Calculated properties

glassy B–N–H (46 at.% B, 46 at.% N and 8 at.% H, 2.595 g/cc) / r2SCAN+rVV10 (remark: a learned potential made the glass) / electronic dielectric constant: 4.52 / zero-frequency dielectric constant: 7.77
glassy Si–C–H (32 at.% Si, 57 at.% C and 11 at.% H, 2.362 g/cc) / r2SCAN+rVV10 (remark: a learned potential made the glass; this method failed its lab check; its conductivities tend to be low) / Allen–Feldman κ at 600 K: 1.18 W/mK
glassy In–Ga–Zn–O (14.3 at.% In, 14.3 at.% Ga, 14.3 at.% Zn and 57.1 at.% O), F$_\text{i}$ center, avg. over sites, E$_{F}$ = 0 at the VBM, F$_{2}$ molecule reference / HSE06 hybrid DFT (remark: this method failed its lab check; a learned potential made the glass) / defect formation energy (q = -1): 0.31 eV
glassy Ta$_{0.63}$Zr$_{0.37}$O$_{2.315}$ / r2SCAN+rVV10 (remark: a learned potential made the glass) / material density: 6.962 g/cm^3 / Young's modulus E: 94.156 GPa / mean cationic coordination number ⟨CN⟩: 5.961 / mean bond length: 2.035 angstrom / ΔE$_{f}$: -3.233 eV per atom